First-principles data

## Mg4CoNiO6 (#12)
r2SCAN+rVV10 results
remark: doubtful: it includes the strain energy of another functional's geometry
E_f: -2.41 eV atom⁻¹

## Be2CdSe3 (#9)
rSCAN results
CBM effective mass: 0.22 m0

## CsRbThSrS4 (P2/m)
MACE-MPA-0 (machine-learned potential) results
E_f: -1.81 eV atom⁻¹

## Ag2HgSiS2Se2 (#42)
r²SCAN results
CBM effective mass: 0.13 m0

## CdAlAsO (Pca21)
LDA results
E_f: -1.01 eV atom⁻¹

## ordered Mg0.5Hg0.5Se (#31)
r2SCAN+SOC results
average volume per atom: 27.7 Å3/atom

## CaBi (#194), (0001) biaxial strain, ε = +1.6%
r²SCAN results
near-Fermi-level density of states (DOS, window half-width ≈ 0.2 eV): 0.338 states/eV per atom
⟨vF⟩: 7.556 10⁵ m/s
average in-plane stress (tensile positive): 1.266 GPa

## Mn5Si (R32)
r²SCAN results
remark: doubtful; without LO-TO splitting
top zone-centre optical mode: 310 1/cm

## HgZn2CdSSe3 (#8)
r²SCAN results
min. optical phonon freq. at Γ (imag. as negative): 24.79 1/cm

## K2AgPO4 (#121)
PET-MAD-S 1.6 (machine-learned potential) results
average volume per atom: 16.7 Å3/atom

## KLa2TaS4O2 (#2)
r²SCAN results
min. optical phonon freq. at Γ (imag. as negative): 53.14 1/cm
mean electronic dielectric constant ε∞: 5.580
orientationally averaged refractive index in the long-wavelength limit: 2.362

## NaLuPo2 (#166), +2.4% strain along [11-20], no Poisson relaxation
DD-PBE0 results
theoretical Eg^dir: 1.890 eV

## BaSbP (Cmmm), at 4.5 GPa
HSE06 results
theoretical bandgap energy: 0.00 eV

## CuAgHgSiTe4 (#82)
HSE06 results
theoretical Eg^dir: 0.708 eV

## Co3PdMn4 (#229), in the Co3NiMn4 lattice
r²SCAN results
magnetization M: 2.14 μB per atom

## ordered AlP0.75As0.25 (#121)
LDA results
reciprocal of the direction-averaged inverse hole effective mass: 0.317 m0

## Ti2SiMoC4 (#156)
PET-OMat-S (machine-learned potential) results
E_f: 0.01 eV atom⁻¹

## HfMoN2 (Pmma)
LDA results
remark: doubtful: it includes the strain energy of another functional's geometry
E_f: -1.41 eV atom⁻¹

## YSeF (Pnma)
HISS results
theoretical bandgap energy: 3.83 eV

## KAu2PSe4 (#23), at 3 GPa
PBEsol results
min. optical phonon freq. at Γ (imag. as negative): -32.00 1/cm

## Ag2HgGeS2Te2 (#5), uniaxially strained by -4.5% along [010]
r²SCAN results
longest Te–X distance (X = first-shell neighbor): 2.838 Å
average lateral strain: 1.877 %

## YScAu2O6 (#10)
vdW-DF-C09 results
remark: doubtful: it includes the strain energy of another functional's geometry
E_f: -1.94 eV atom⁻¹

## Hf3VCN3 (#47), in the Hf3TiCN3 lattice
LDA results
remark: doubtful
magnetization M: 0.17 μB per atom

## KCs2P (#225)
HSE06 results
theoretical bandgap energy: 0.93 eV